First-principles data

Crystal & Space group & System & Functional & Remark & Result & experiment \\
\hline
Ge$_{3}$SiO$_{8}$ & P2/m & $\mathrm{Si_{Ge}}^{×}$ (site 2 of 2), supercell size: 48 atoms, reference: pure elements & r²SCAN & - & formation energy E$_{f}$ -3.1 eV & - \\
InGa$_{2}$AlO$_{6}$ & R3 & - & GGA-PBE & - & computed largest gap near E$_{F}$ 2.625 eV; computed energy separation between the highest filled and lowest empty states 2.625 eV & - \\
Cd$_{5}$Se$_{2}$Te$_{3}$ & Cm & (010) surface, 6.9-Å-thick slab & PET-OMAD-S+D3(BJ) (machine-learned potential) & - & γ$_{surf}$ 0.5 J/m^2 & - \\
PdBr$_{2}$ & R-3m & sheet, 2-layer & r²SCAN & - & average DOS within approximately ±0.2 eV of the Fermi level 1.902 states/eV per atom & - \\
Sr$_{2}$MgB$_{2}$O$_{6}$ & C2/m & (100) surface, 4.0-Å-thick slab & GGA-PBE & - & γ$_{surf}$ 0.9 J/m^2 & - \\
α-cristobalite-like CO2 & P41212 & neutral Li interstitial, 24-atom cell, O-rich & SevenNet-0 (machine-learned potential) & - & formation energy E$_{f}$ -3.2 eV & - \\
luzonite-type InGa$_{3}$P$_{4}$ & P-43m & - & GGA-PBE & - & atomic volume 22 Å³ per atom & - \\
MgSiO$_{3}$ & C2/m & - & MACE-MPA-0 (machine-learned potential) & - & Voigt–Reuss–Hill shear modulus 57.37 GPa; VRH Young's modulus 154.7 GPa; isotropic Poisson ratio (VRH) 0.348; polycrystalline longitudinal elastic wave velocity v$_{l}$ 8.348 km s⁻¹; transverse acoustic velocity v$_{T}$ in polycrystalline form 4.029 km s⁻¹; Debye temperature (elastic) 638.1 K & MgSiO3 (bridgmanite, Pnma): shear modulus = 184.2 GPa; MgSiO3 (enstatite, Pbca): Poisson's ratio = 0.22, Debye temperature = 719 K; MgSiO3 (perovskite, Pnma): longitudinal speed of sound = 11.1 km/s (298 K), transverse speed of sound = 6.49 km/s (298 K, ultrasonic); MgSiO3 (phase not stated): Young's modulus = 90 GPa (ceramic) \\
SnSb2Te4 & R-3m & sheet, 2 layers & rev-vdW-DF2 & - & energy of cleavage 0.4 J/m^2 & - \\
Co2PAs & Pmn21 & (010) surface, 15.6 Å film & GGA-PBE & - & average DOS within approximately ±0.2 eV of the Fermi level 0.640 states/eV per atom & - \\
BaSrZrTiO6 & F-43m & - & rSCAN & - & computed energy band gap 3.0 eV & - \\
ScHf$_{2}$C$_{3}$ & P-3m1 & (10-10) surface, 8.5-Å-thick slab & GGA-PBEsol & doubtful & average DOS within approximately ±0.2 eV of the Fermi level 0.308 states/eV per atom & - \\
ε-MoO$_{3}$ & - & $\mathrm{N_{O}}$ (site 2 of 3), sublattice concentration 1/24 & r²SCAN & - & total magnetization of the cell 1 μB; maximum spin magnetic moment on a single atom 0.621 μB & - \\
HgInAlO$_{4}$ & R3m & - & GGA-PBE & - & B$_{0}$ 147 GPa & - \\
TiSiC$_{2}$ & P6$_{3}$mc & - & GGA-PBE & - & computed energy band gap 1.2 eV & - \\
MnCoPd$_{2}$ & Pmmm & (110) surface, 4.4-Å-thick slab & GGA-PBE & - & γ$_{surf}$ 1.5 J/m^2 & - \\
Mg3Zn2O5 & R-3m & Ga substituting for Zn, 1 in 8 & r²SCAN & - & substitution energy 1.5 eV & - \\
ZrTi$_{3}$O$_{8}$ & Cmmm & (010) surface, 10.0-Å-thick slab & GGA-PBE & - & electron affinity (EA) 5.5 eV & - \\
NaLiBa$_{2}$H$_{6}$ & Fm-3m & $\mathrm{Cd_{Na}}$, sublattice concentration 1/4 & PET-OMat-S (machine-learned potential) & - & substitution energy 0.9 eV & - \\
NbCo$_{6}$Ge$_{6}$ & P6/mmm & (10-11) surface, 7.5-Å-thick slab & GGA-PBE & - & work function φ 4.8 eV & - \\
In$_{3}$As$_{2}$Sb & I-4m2 & (100) surface, 8.8-Å-thick slab & SCAN & - & electron affinity (EA) 4.0 eV & - \\
NaCrSe$_{2}$ & R-3m & - & r²SCAN & - & length of lattice vector a 3.758 Å; c 20.25 Å; density ρ 4.684 g/cm^3; average nearest-neighbor distance ⟨d$_{NN}$⟩ 2.663 Å; minimum nearest-neighbour distance 2.566 Å & a = 3.732, c = 20.396 Å (F5_1) \\
Ge$_{2}$ScSbTe$_{5}$ & Cm & (010) surface, 11.9-Å-thick slab & GGA-PBEsol & - & γ$_{surf}$ 0.2 J/m^2 & - \\
Ba$_{2}$IrO$_{4}$ & - & (001) film, approximately 13 Å thick, indexed in the ordered unit cell, with Sr on the outermost Ba sites & GGA-PBEsol & - & average DOS within approximately ±0.2 eV of the Fermi level 0.542 states/eV per atom & - \\
BeSnAs$_{2}$ & R3m & - & LDA & - & lowest zone-center optical phonon frequency (negative if imaginary) 57.03 cm⁻¹ & - \\
Ga4AlAs5 & Imm2 & (100) surface, 4.0 Å film & PET-OMAD-S (machine-learned potential) & - & γ$_{surf}$ 0.6 J/m^2 & - \\
GeSb$_{2}$S$_{2}$Te$_{2}$ & R3m & sheet, 1-layer slab & MACE-MPA-0 (machine-learned potential) & doubtful: it includes the strain energy of another functional's geometry & enthalpy of formation -0.1 eV/atom & - \\
BaTiS$_{3}$ & Pm & $\mathrm{Ti_{i}}^{×}$, 30 atoms/cell & GGA-PBE & doubtful: the moment doesn't fit the electron count, so bands are partly filled on this k-mesh & total magnetization of the cell 0.607 μB; maximum spin magnetic moment on a single atom 0.150 μB & - \\
In$_{2}$TeSe & P3m1 & - & SevenNet-0+D3(BJ) (machine-learned potential) & - & B$_{0}$ 29 GPa & - \\
Co$_{2}$NiRuSi$_{8}$ & I4/mmm & - & LDA & - & atomic volume 13 Å³ per atom & - \\
GeSiO$_{4}$ & Pc & (010) surface, 10.2-Å-thick slab & GGA-PBEsol & - & electron affinity (EA) 4.4 eV & - \\
ZnSiP$_{2}$ & R3m & $\mathrm{Ge_{P}}$ (next to 1 Si and 3 Zn), sublattice concentration 1/14 & GGA-PBE & doubtful: it includes the strain energy of another functional's geometry & substitution energy 1.9 eV & - \\